Relaxed structures from a DFT study of O on As's site at the Al core of the 30° Shockley partial in AlAs (F-43m)

They can include metastable forms and reference structures, such as a clean host or a free molecule. Learned potentials proposed many of the starting structures, and made any amorphous part.

The defect in the dipole's cell (Al288As287O, charge -1), relaxed in r2SCAN:
576
Lattice="21.4726 -19.6914 0.9582 20.3661 19.6914 -0.876 0 0 16.0645" pbc="T T T"
As 12.511 9.423 -0.362
Al 28.772 10.24 -0.33
As 17.224 6.144 -0.199
As 24.201 6.128 -0.181
Al 26.517 6.936 -0.24
Al 19.553 6.952 -0.172
As 19.517 9.41 -0.187
As 26.471 9.399 -0.245
Al 14.848 10.238 -0.247
Al 21.84 10.221 -0.188
As 14.867 12.699 -0.221
As 21.833 12.681 -0.153
Al 17.2 13.515 -0.154
Al 24.148 13.496 -0.186
As 21.973 2.855 -0.086
Al 17.3 3.688 -0.132
Al 24.293 3.667 -0.115
As 17.257 15.973 -0.069
As 24.166 15.956 -0.109
Al 15.251 0.419 0.045
Al 19.59 16.804 -0.049
As 13.002 -0.456 0.129
As 19.802 -0.408 0.062
As 27.049 -0.334 0.104
Al 22.127 0.398 0.055
Al 29.514 0.62 0.099
As 24.639 -3.656 0.217
Al 19.922 -2.864 0.176
Al 13.021 -2.92 0.28
Al 26.973 -2.795 0.267
As 29.337 -6.949 0.403
Al 10.746 -6.304 0.457
Al 31.633 -6.002 0.532
As 10.782 -3.891 0.465
As 31.606 -3.488 0.503
As 8.402 -7.007 0.581
Al 6.098 -2.901 0.703
Al 33.996 -2.761 0.835
As 6.142 -0.427 0.845
Al 3.898 0.441 0.95
As 41.244 -0.423 1.055
Al 38.932 0.404 1.114
As 33.909 -0.323 1.198
As 4.229 2.885 1.201
Al 6.59 3.685 1.271
Al 34.485 3.735 1.446
As 6.65 6.145 1.376
As 34.577 6.195 1.49
As 32.23 2.908 1.599
Al 8.998 6.935 1.561
Al 29.958 7.019 1.634
Al 11.342 10.275 1.62
As 11.444 2.821 1.668
As 13.71 6.141 1.717
As 29.939 9.467 1.662
As 9.596 -0.61 1.753
Al 27.777 3.644 1.801
Al 13.77 3.682 1.79
As 20.718 6.132 1.843
As 27.68 6.123 1.759
Al 23.04 6.941 1.827
Al 16.044 6.958 1.796
As 16.021 9.418 1.773
As 22.998 9.402 1.816
Al 18.351 10.231 1.82
Al 25.315 10.212 1.772
As 25.3 12.672 1.805
As 25.458 2.844 1.891
As 18.473 2.863 1.898
Al 20.797 3.674 1.906
As 18.359 12.691 1.854
Al 20.683 13.508 1.866
As 20.731 15.969 1.95
Al 23.05 16.801 1.927
Al 25.689 0.382 2.016
Al 31.384 0.43 2.048
As 16.325 -0.41 2.107
As 23.342 -0.412 2.057
Al 11.789 0.406 2.056
Al 18.636 0.411 2.063
As 18.747 -16.822 2.192
Al 21.058 -15.99 2.158
As 21.136 -13.528 2.24
As 21.102 -3.684 2.189
Al 16.45 -2.867 2.213
Al 23.425 -2.867 2.198
Al 16.514 -12.692 2.294
Al 23.458 -12.708 2.253
As 16.532 -10.232 2.323
As 23.489 -10.247 2.285
Al 18.845 -9.418 2.282
Al 25.817 -9.43 2.334
As 18.832 -6.958 2.268
As 25.817 -6.971 2.312
Al 14.186 -6.16 2.346
Al 21.15 -6.142 2.256
As 14.148 -3.7 2.307
As 28.103 -3.702 2.313
Al 28.147 -6.15 2.391
Al 9.564 -3.013 2.392
As 30.494 -10.28 2.481
Al 11.896 -9.445 2.452
As 11.884 -6.995 2.489
As 32.827 -6.938 2.534
Al 30.369 -2.749 2.54
Al 7.24 -6.206 2.603
Al 35.167 -6.138 2.73
As 7.253 -3.753 2.661
Al 7.494 0.415 2.732
As 35.211 -3.679 2.805
O 30.129 -1.016 2.779
Al 37.559 -2.874 2.897
As 2.823 -0.424 2.966
Al 0.523 0.415 3.02
As 37.704 -0.413 3.07
Al 35.367 0.397 3.103
As 7.817 2.824 3.265
As 35.645 2.866 3.404
Al 33.419 6.986 3.512
Al 10.189 3.592 3.609
Al 31.125 3.792 3.574
As 10.182 6.075 3.599
As 31.094 6.237 3.626
As 28.94 2.65 3.735
Al 12.512 6.943 3.702
As 12.51 9.419 3.652
Al 28.781 10.246 3.686
As 14.953 2.859 3.838
As 17.217 6.135 3.818
As 24.206 6.125 3.83
Al 19.547 6.948 3.845
Al 26.522 6.94 3.763
As 19.517 9.409 3.829
As 26.477 9.404 3.769
Al 14.844 10.243 3.768
Al 21.841 10.223 3.828
As 14.858 12.71 3.791
Al 24.162 13.506 3.83
As 21.969 2.854 3.921
Al 17.289 3.676 3.888
Al 24.286 3.661 3.881
As 21.844 12.687 3.862
Al 17.191 13.52 3.86
As 17.24 15.981 3.946
As 24.213 15.973 3.905
Al 29.259 0.045 3.967
Al 22.143 0.398 4.04
Al 19.57 16.806 3.966
As 26.827 -0.457 4.056
As 19.83 -0.416 4.062
Al 15.098 0.411 4.082
As 22.21 -16.815 4.161
Al 17.577 -15.996 4.206
Al 24.54 -15.987 4.175
As 17.619 -3.692 4.217
As 24.571 -3.712 4.236
Al 19.93 -2.872 4.187
As 12.757 -0.425 4.192
As 17.659 -13.529 4.285
As 24.619 -13.528 4.264
Al 19.971 -12.709 4.254
Al 26.953 -12.713 4.333
As 19.997 -10.246 4.288
Al 15.371 -9.431 4.342
Al 22.317 -9.431 4.289
As 15.357 -6.973 4.337
As 22.306 -6.973 4.274
Al 17.667 -6.15 4.278
Al 24.632 -6.163 4.306
Al 12.962 -2.88 4.3
Al 26.894 -2.899 4.279
As 13.066 -10.257 4.427
As 26.99 -10.251 4.355
As 29.341 -6.967 4.424
Al 29.326 -9.435 4.468
Al 10.69 -6.146 4.482
Al 31.676 -6.116 4.535
As 10.647 -3.652 4.497
As 31.71 -3.656 4.473
As 8.395 -6.99 4.6
Al 6.169 -2.899 4.715
Al 32.081 0.692 4.7
Al 34.055 -2.83 4.82
As 6.426 -0.432 4.812
Al 4.079 0.411 4.936
As 34.259 -0.389 5.141
As 41.16 -0.419 5.071
Al 38.846 0.413 5.119
As 4.259 2.867 5.209
Al 6.608 3.673 5.271
Al 34.538 3.746 5.43
As 6.659 6.136 5.381
As 34.579 6.199 5.505
As 32.252 2.988 5.574
Al 9.002 6.93 5.572
Al 11.349 10.254 5.647
As 11.401 2.791 5.71
Al 27.768 3.583 5.72
As 13.697 6.122 5.738
As 27.682 6.074 5.739
Al 29.953 6.994 5.652
As 29.936 9.446 5.677
Al 13.748 3.656 5.817
Al 16.035 6.948 5.811
Al 23.04 6.936 5.837
As 16.016 9.411 5.784
As 22.996 9.397 5.831
Al 18.348 10.228 5.833
Al 25.312 10.205 5.785
As 25.293 12.664 5.826
As 25.44 2.829 5.887
As 18.478 2.861 5.911
Al 20.8 3.671 5.918
As 20.718 6.129 5.857
As 18.358 12.69 5.863
Al 20.683 13.51 5.876
Al 23.052 16.808 5.926
Al 18.648 0.407 6.044
Al 25.607 0.373 6.022
As 20.733 15.972 5.952
As 16.343 -0.418 6.06
As 23.286 -0.431 6.07
As 30.335 -0.419 6.124
As 18.723 -16.819 6.202
Al 21.042 -15.991 6.174
As 21.082 -3.695 6.214
Al 16.448 -2.875 6.212
Al 23.401 -2.884 6.221
As 21.128 -13.529 6.255
Al 16.518 -12.692 6.307
Al 23.45 -12.706 6.27
As 16.528 -10.234 6.345
As 23.486 -10.246 6.301
Al 18.84 -9.423 6.301
As 18.822 -6.964 6.291
As 25.818 -6.973 6.329
Al 14.187 -6.171 6.345
Al 21.14 -6.152 6.276
As 14.147 -3.712 6.284
As 28.133 -3.69 6.318
Al 11.665 0.392 6.276
Al 11.892 -9.461 6.433
Al 25.816 -9.432 6.353
As 11.883 -7.01 6.434
Al 28.151 -6.146 6.408
Al 30.477 -2.837 6.409
As 30.496 -10.287 6.497
As 32.84 -6.968 6.572
Al 7.234 -6.218 6.632
Al 9.537 -3.01 6.63
As 7.23 -3.769 6.716
Al 35.171 -6.141 6.756
As 35.211 -3.674 6.847
Al 37.558 -2.869 6.924
As 2.844 -0.414 6.907
Al 0.536 0.417 6.979
Al 7.363 0.439 6.956
As 37.687 -0.406 7.129
Al 35.363 0.447 7.209
As 9.541 -0.603 7.254
As 7.778 2.858 7.304
As 35.633 2.897 7.435
Al 33.42 6.997 7.532
Al 10.166 3.609 7.641
Al 31.118 3.733 7.608
As 10.174 6.085 7.619
As 31.111 6.194 7.637
Al 12.511 6.94 7.724
As 12.514 9.412 7.679
Al 28.773 10.226 7.699
As 28.853 2.862 7.798
As 17.223 6.143 7.833
As 24.202 6.115 7.842
Al 26.523 6.907 7.758
As 19.513 9.41 7.845
As 26.474 9.376 7.772
Al 14.848 10.237 7.784
Al 21.837 10.22 7.843
As 14.868 12.701 7.806
Al 24.144 13.498 7.844
As 21.968 2.848 7.938
As 14.976 2.862 7.854
Al 17.301 3.686 7.901
Al 24.288 3.654 7.898
Al 19.551 6.95 7.86
As 21.829 12.682 7.879
Al 17.201 13.517 7.875
As 24.162 15.959 7.923
Al 29.021 0.416 7.972
As 17.259 15.977 7.957
Al 19.591 16.807 7.98
As 19.789 -0.416 8.086
As 26.727 -0.43 8.07
Al 15.255 0.418 8.08
Al 22.109 0.392 8.065
As 22.213 -16.815 8.165
Al 17.58 -15.993 8.228
Al 24.546 -15.99 8.178
As 17.597 -3.688 8.237
As 24.59 -3.7 8.246
Al 19.911 -2.872 8.208
As 13.005 -0.458 8.163
As 17.658 -13.528 8.303
As 24.622 -13.53 8.271
Al 19.972 -12.709 8.272
Al 26.958 -12.724 8.343
As 20 -10.247 8.304
Al 22.319 -9.429 8.307
As 22.311 -6.97 8.29
Al 24.636 -6.155 8.32
Al 17.654 -6.148 8.297
Al 13.021 -2.923 8.312
Al 26.919 -2.877 8.282
As 26.992 -10.259 8.37
As 13.047 -10.233 8.444
Al 15.361 -9.426 8.36
As 15.34 -6.966 8.358
As 29.34 -6.967 8.441
Al 29.327 -9.438 8.483
Al 10.745 -6.31 8.489
Al 31.672 -6.107 8.549
As 10.781 -3.895 8.498
As 31.698 -3.634 8.477
As 8.402 -7.019 8.613
Al 6.095 -2.9 8.735
Al 34.043 -2.818 8.865
As 6.137 -0.426 8.876
Al 3.891 0.441 8.981
As 41.24 -0.419 9.074
Al 38.929 0.412 9.121
As 34.195 -0.371 9.219
As 4.226 2.884 9.234
Al 6.588 3.684 9.305
As 6.649 6.144 9.41
Al 34.531 3.748 9.48
As 34.58 6.2 9.525
As 32.226 3.021 9.626
Al 8.997 6.933 9.596
As 11.445 2.82 9.702
Al 29.963 6.998 9.661
As 29.942 9.45 9.689
Al 11.346 10.261 9.666
As 9.595 -0.611 9.786
Al 13.772 3.683 9.826
Al 27.738 3.676 9.829
As 13.709 6.142 9.757
As 27.67 6.139 9.779
Al 16.044 6.959 9.829
As 16.02 9.42 9.806
As 22.998 9.397 9.843
Al 25.314 10.208 9.788
As 25.299 12.669 9.829
As 18.478 2.861 9.931
As 25.434 2.851 9.924
Al 20.802 3.669 9.939
As 20.72 6.128 9.873
Al 23.042 6.935 9.854
Al 18.35 10.233 9.852
As 18.355 12.694 9.888
Al 20.68 13.511 9.899
As 30.08 -0.439 9.999
As 20.725 15.973 9.984
Al 23.045 16.803 9.96
As 16.334 -0.41 10.143
As 23.273 -0.425 10.095
Al 11.79 0.405 10.089
Al 18.648 0.409 10.103
Al 25.579 0.395 10.074
As 18.738 -16.818 10.216
Al 21.054 -15.991 10.187
As 21.089 -3.691 10.224
Al 16.45 -2.869 10.248
Al 23.411 -2.879 10.235
As 21.134 -13.53 10.27
Al 16.52 -12.692 10.326
Al 23.456 -12.711 10.285
As 23.487 -10.25 10.317
Al 18.843 -9.421 10.315
As 18.825 -6.963 10.302
As 25.812 -6.975 10.343
Al 21.143 -6.148 10.29
As 14.148 -3.702 10.34
As 28.102 -3.697 10.334
Al 32.214 0.676 10.323
As 16.53 -10.234 10.356
Al 25.815 -9.434 10.366
Al 14.185 -6.164 10.379
Al 28.141 -6.152 10.422
Al 9.563 -3.014 10.423
Al 30.423 -2.834 10.396
As 30.494 -10.283 10.518
Al 11.896 -9.452 10.484
As 11.883 -7 10.521
As 32.838 -6.957 10.587
Al 7.239 -6.207 10.63
As 7.252 -3.753 10.691
Al 35.178 -6.156 10.77
Al 7.491 0.415 10.764
As 35.231 -3.697 10.854
Al 37.58 -2.883 10.938
As 2.814 -0.422 10.997
As 37.804 -0.429 11.124
Al 0.512 0.417 11.052
Al 35.504 0.379 11.211
As 7.817 2.824 11.298
As 35.652 2.86 11.451
Al 10.189 3.593 11.642
As 10.182 6.075 11.633
Al 33.435 6.996 11.558
Al 31.153 3.821 11.684
As 31.107 6.26 11.67
Al 12.511 6.949 11.743
As 12.507 9.427 11.704
Al 28.784 10.25 11.71
As 28.896 2.866 11.827
As 17.221 6.135 11.85
Al 26.51 6.968 11.787
As 26.474 9.425 11.791
Al 14.845 10.241 11.806
As 14.856 12.705 11.837
As 14.957 2.859 11.872
Al 17.294 3.676 11.921
Al 24.285 3.666 11.934
As 24.205 6.129 11.864
Al 19.551 6.947 11.876
As 19.519 9.408 11.859
Al 21.843 10.222 11.857
As 21.844 12.686 11.892
Al 17.19 13.517 11.901
Al 24.163 13.503 11.858
As 24.212 15.971 11.935
Al 29.015 0.39 12.04
As 21.972 2.855 11.962
As 17.237 15.976 11.997
Al 19.568 16.804 12.007
As 19.843 -0.412 12.113
As 26.715 -0.419 12.121
Al 15.103 0.411 12.115
Al 22.159 0.402 12.117
As 22.204 -16.813 12.193
Al 17.585 -15.997 12.245
Al 24.537 -15.985 12.207
Al 19.935 -2.869 12.228
As 12.76 -0.423 12.224
As 17.664 -13.529 12.319
As 24.619 -13.525 12.297
Al 19.976 -12.707 12.287
As 20.001 -10.243 12.32
Al 22.321 -9.425 12.322
As 22.311 -6.965 12.306
Al 17.671 -6.147 12.313
Al 24.637 -6.149 12.337
As 17.624 -3.689 12.252
As 24.588 -3.694 12.266
Al 12.963 -2.879 12.332
Al 26.914 -2.864 12.312
Al 26.953 -12.709 12.366
As 26.992 -10.244 12.388
Al 15.378 -9.425 12.377
As 15.361 -6.969 12.371
As 13.073 -10.249 12.462
Al 29.328 -9.422 12.5
As 29.343 -6.949 12.455
Al 10.692 -6.143 12.511
As 10.648 -3.65 12.527
As 31.696 -3.589 12.472
As 8.396 -6.986 12.626
Al 31.67 -6.071 12.557
Al 6.168 -2.899 12.746
As 6.421 -0.431 12.843
Al 34.072 -2.848 12.868
Al 32.297 0.675 12.909
Al 4.074 0.412 12.968
As 41.177 -0.421 13.122
Al 38.868 0.411 13.198
As 4.257 2.869 13.24
As 34.431 -0.445 13.256
Al 6.607 3.676 13.303
As 6.66 6.14 13.413
Al 34.559 3.749 13.495
As 34.597 6.205 13.547
Al 9.002 6.938 13.604
As 11.401 2.791 13.742
As 32.274 3.015 13.675
Al 29.958 7.032 13.692
As 29.94 9.478 13.708
Al 11.335 10.296 13.686
Al 13.748 3.657 13.849
Al 27.735 3.724 13.81
As 13.7 6.122 13.772
As 27.664 6.179 13.785
Al 16.037 6.948 13.844
As 16.019 9.41 13.819
Al 25.313 10.21 13.819
As 18.481 2.864 13.946
As 25.45 2.856 13.946
As 20.721 6.132 13.891
Al 23.042 6.941 13.874
As 22.997 9.4 13.863
Al 18.351 10.226 13.866
As 18.361 12.687 13.899
As 25.295 12.668 13.857
Al 20.685 13.507 13.91
As 30.318 -0.323 14.013
Al 20.804 3.674 13.959
As 20.735 15.969 13.989
Al 23.055 16.805 13.96
As 16.348 -0.415 14.096
Al 18.653 0.411 14.087
As 18.726 -16.818 14.245
Al 21.044 -15.989 14.211
As 21.106 -3.679 14.249
Al 16.452 -2.871 14.246
As 23.347 -0.403 14.152
Al 25.694 0.404 14.187
As 21.131 -13.526 14.29
Al 16.531 -12.685 14.344
Al 23.453 -12.699 14.304
As 23.492 -10.237 14.334
Al 18.85 -9.413 14.335
As 18.834 -6.954 14.325
Al 21.153 -6.137 14.311
As 14.15 -3.705 14.317
As 28.136 -3.654 14.347
Al 23.43 -2.86 14.265
Al 11.664 0.392 14.306
As 16.538 -10.225 14.379
Al 25.82 -9.417 14.385
As 25.826 -6.955 14.359
Al 14.192 -6.163 14.378
Al 28.154 -6.115 14.436
Al 30.454 -2.745 14.407
As 30.495 -10.276 14.529
Al 11.899 -9.445 14.466
As 11.888 -6.996 14.466
As 32.81 -6.907 14.621
Al 7.236 -6.216 14.661
As 7.23 -3.768 14.746
Al 9.537 -3.008 14.661
Al 35.161 -6.141 14.802
As 35.189 -3.686 14.91
As 2.851 -0.417 14.945
Al 37.542 -2.87 14.974
Al 0.546 0.416 15.026
Al 7.362 0.44 14.986
As 37.691 -0.411 15.207
As 9.541 -0.601 15.284
As 7.778 2.859 15.334
Al 35.346 0.409 15.369
As 35.641 2.875 15.495
As 10.174 6.088 15.649
Al 33.439 7.029 15.569
Al 10.166 3.611 15.671
Al 31.159 3.823 15.72
As 31.128 6.267 15.674
As 28.884 2.975 15.797
Al 12.508 6.948 15.752
As 14.976 2.862 15.884
As 22.217 -16.814 16.2
Al 24.548 -15.987 16.211
Al 17.579 -15.998 16.276
As 17.664 -13.529 16.341
As 24.624 -13.526 16.303
Al 19.976 -12.703 16.307
As 20.009 -10.238 16.338
Al 22.329 -9.414 16.34
As 22.331 -6.95 16.323
Al 17.663 -6.138 16.329
As 17.606 -3.68 16.268
Al 26.96 -12.717 16.375
As 26.995 -10.25 16.401
Al 15.373 -9.41 16.393
As 15.349 -6.953 16.39
Al 24.659 -6.121 16.353
As 13.06 -10.207 16.476
Al 29.329 -9.423 16.513
